PBEsol run on SnGe [P63/mmc] (remark: doubtful: it includes the strain energy of another functional's geometry) finished: energy difference ΔE with respect to the R-3m phase = 45.92 meV/atom
LDA (VWN) run on SiSn [Fm-3m] (remark: doubtful: it includes the strain energy of another functional's geometry) finished: energy difference ΔE with respect to the R-3m phase = 56.90 meV/atom
PET-OMat-S (machine-learned potential) run on L12 AuAg3 finished: energy difference ΔE with respect to the R-3m phase = -28.17 meV/atom
PBEsol run on Bi-V (remark: doubtful: it includes the strain energy of another functional's geometry) finished: energy difference ΔE with respect to the R-3m phase = 76.69 meV/atom
MACE-MPA-0+D3(BJ) (machine-learned potential) run on ScHO2 [P21/m] finished: energy difference ΔE with respect to the R-3m phase = -23.46 meV/atom
PBEsol run on HfZrO4 [P21/c] finished: energy difference ΔE with respect to the R-3m phase = 6.41 meV/atom
r²SCAN run on Ni3Fe [Pmmn] (remark: doubtful: it includes the strain energy of another functional's geometry) finished: energy difference ΔE with respect to the R-3m phase = -83.56 meV/atom
MACE-MPA-0 (machine-learned potential) run on TiS [F-43m] finished: energy difference ΔE with respect to the R-3m phase = 419.1 meV/atom
PBEsol run on MgO [F-43m] finished: energy difference ΔE with respect to the R-3m phase = 89.97 meV/atom
PBE run on rock salt GeC [Fm-3m] (remark: doubtful: it includes the strain energy of another functional's geometry) finished: energy difference ΔE with respect to the R-3m phase = 704.0 meV/atom
MS2 run on Sb [R-3m], started as P21/m (remark: doubtful: it includes the strain energy of another functional's geometry) finished: energy difference ΔE with respect to the R-3m phase = 23.24 meV/atom
r²SCAN run on ZrCl [P63mc] (remark: doubtful: it includes the strain energy of another functional's geometry) finished: energy difference ΔE with respect to the R-3m phase = 519.2 meV/atom
PBE run on In2PAs [R3m] finished: energy difference ΔE with respect to the R-3m phase = -214.7 meV/atom
GFN1-xTB (tight binding) run on 4H-SiC [P63mc] finished: energy difference ΔE with respect to the R-3m phase = -588.1 meV/atom
LDA run on 1T-WS2 [P-3m1] (remark: doubtful: it includes the strain energy of another functional's geometry) finished: energy difference ΔE with respect to the R-3m phase = 10.20 meV/atom
r²SCAN run on O2-type LiCoO2 (remark: doubtful: it includes the strain energy of another functional's geometry) finished: energy difference ΔE with respect to the R-3m phase = 20.04 meV/atom
AM05 run on wurtzite SiGe [P63mc] (remark: doubtful: it includes the strain energy of another functional's geometry) finished: energy difference ΔE with respect to the R-3m phase = 15.60 meV/atom
revPBE run on Mg3ZnO4 [P4/mmm] (remark: doubtful: it includes the strain energy of another functional's geometry) finished: energy difference ΔE with respect to the R-3m phase = -1.29 meV/atom
PBE run on P3-type NaCoO2 finished: energy difference ΔE with respect to the R-3m phase = 32.33 meV/atom
LDA run on HfSnO4 [P21/c] (remark: doubtful: it includes the strain energy of another functional's geometry) finished: energy difference ΔE with respect to the R-3m phase = -80.08 meV/atom
rev-vdW-DF2 run on In2Te3 [C2/m] (remark: doubtful: it includes the strain energy of another functional's geometry) finished: energy difference ΔE with respect to the R-3m phase = 40.29 meV/atom
PBE+D3(BJ) run on Bi2Se3 [Immm] finished: energy difference ΔE with respect to the R-3m phase = 240.3 meV/atom
r2SCAN+D3(BJ) run on Ag [Fm-3m] (remark: doubtful) finished: energy difference ΔE with respect to the R-3m phase = 1.56 meV/atom
PET-OMat-S (machine-learned potential) run on PtTe [Fm-3m] finished: energy difference ΔE with respect to the R-3m phase = 182.0 meV/atom
PBE run on HfTaO4 [P21/c] finished: energy difference ΔE with respect to the R-3m phase = -136.1 meV/atom
PBEsol run on MgO2 [P42/mnm] (remark: doubtful: it includes the strain energy of another functional's geometry) finished: energy difference ΔE with respect to the R-3m phase = 850.5 meV/atom
r²SCAN run on GaS [Fm-3m] (remark: doubtful: it includes the strain energy of another functional's geometry) finished: energy difference ΔE with respect to the R-3m phase = 308.8 meV/atom
BLYP run on cubic LaOF [F-43m] finished: energy difference ΔE with respect to the R-3m phase = 52.03 meV/atom
rSCAN run on MnCl2 [P-3m1] (remark: not the ground state; doubtful: it includes the strain energy of another functional's geometry) finished: energy difference ΔE with respect to the R-3m phase = 1.00 meV/atom